Calculated properties

Al5W [P6322, no. 182], Hg_{Al} center (site 1 of 3), 1/30 substitution by HSE -> substitution energy 1.85 eV
ordered KTe0.5S1.5 [P21/c, no. 14], Sb_{Te} center, 1/4 substitution by HSE (remark: doubtful: it includes the strain energy of another functional's geometry) -> substitution energy 0.20 eV
wurtz-kesterite Ag2FeS4Si, In_{Si} center, 1/4 substitution by HSE -> substitution energy 1.33 eV
Al4CuNiRu2 [Cm, no. 8], Fe_{Ni} center, 1/4 substitution by PET-OMat-S (machine-learned potential) -> substitution energy 0.65 eV
AlPd [P213, no. 198], Ga_{Al} center, 1/16 substitution by r²SCAN -> substitution energy 0.56 eV
diindium pentatelluride (In2Te5) [P1, no. 1], C_{In} center (site 2 of 2), 1/8 substitution by HSE06+D3(BJ) (remark: doubtful: it includes the strain energy of another functional's geometry) -> substitution energy 5.30 eV
Ba2Al3 [P-1], Sn substituting for Al (site 1 of 2), 1 in 18 by GGA-PBEsol -> substitution energy -0.69 eV
Nb3Te [Pm-3n], In substituting for Nb, 1 in 24 by optB88-vdW (remark: doubtful: it includes the strain energy of another functional's geometry) -> substitution energy 2.01 eV
δ-AuSn [P63/mmc, no. 194], Ru_{Au} center, 1/16 substitution by MACE-MPA-0 (machine-learned potential) -> substitution energy 0.31 eV
Ni5SnGe [P4/mmm], As substituting for Ge, 1 in 4 by r²SCAN -> substitution energy -0.37 eV
Al3LaSi [I4mm, no. 107], In_{Al} center (5-fold site), 1/15 substitution by vdW-DF3-opt2 (remark: doubtful: it includes the strain energy of another functional's geometry) -> substitution energy 0.48 eV
K4Re2OCl10 [Fmmm], Al substituting for Re, 1 in 4 by GGA-PBEsol (remark: not the ground state) -> substitution energy -3.66 eV
Cs2ZnSnTe4 [I-42m], Ga substituting for Sn, 1 in 4 by GGA-PBEsol -> substitution energy 0.38 eV
Ga3OZr5 [P63/mcm, no. 193], Pb_{Zr} center (17-fold site), 1/20 substitution by GGA-PBEsol -> substitution energy 2.20 eV
ZrNi4In [F-43m], Al substituting for In, 1 in 4 by HSE -> substitution energy -0.51 eV
Bi3CuHf2 [P-4m2, no. 115], Hg_{Cu} center, 1/4 substitution by GGA-PBEsol -> substitution energy -0.30 eV